Calculated properties

Calculations on a neutral missing S atom (VS) (site 2 of 4) in MoNb$_2$TaS$_8$ in Pmm2, #25 (periodic cell with 24 atoms) with rVV10 yield a near-Fermi-level density of states (DOS, window half-width ≈ 0.4 eV) of 0.474 states/eV per atom.

With HISS, we obtain for a neutral missing Pt atom (VPt) in InPt$_3$ in P6$_3$/mmc, #194 (periodic cell with 24 atoms) a near-Fermi-level density of states (DOS, window half-width ≈ 0.4 eV) of 0.498 states/eV per atom.